[r2SCAN meta-GGA] 4H-SiC (P63mc), Ni on C's site, 4H polytype, quasi-cubic (k) C site, charge +2, Ni relaxed off the site, like an interstitial beside a vacancy: on-site force constant of Ni (softest direction) = 9.8 eV/Å², on-site force constant of Ni (intermediate direction) = 17.8 eV/Å², on-site force constant of Ni (stiffest direction) = 18.4 eV/Å²
[DFT (PBEsol)] c-BAs, Ni_i center, zero net charge: on-site force constant of Ni (in any direction) = 3.7 eV/Å²
[DFT (PBEsol)] α-Al2O3, Ni_Al center, in the q = +1 charge state: on-site force constant of Ni (softest direction) = 32.2 eV/Å², on-site force constant of Ni (intermediate direction) = 34.0 eV/Å², on-site force constant of Ni (stiffest direction) = 34.0 eV/Å²